Calculated properties

a-SiC:H (42 at.% H, Si₄₀C₄₄H₆₀), reaction Si-C + H2S → Si-SH + H-C of one molecule with one Si-C bond, at one 1.89 Å bond picked for a low product, with the attacked Si bonded to 4 C, and the leaving C to 1 H and 3 Si at angles of 84°, 113° and 116° to the bond, in the product by r2SCAN+rVV10 (remark: the glass is a bond-switching model) => net charge on the attacked Si by Bader partitioning 2.71 e, AIM charge on the departing carbon atom -1.39 e, Bader charge on the S atom of the molecule -0.63 e, q_Bader(transferred H) 0.01 e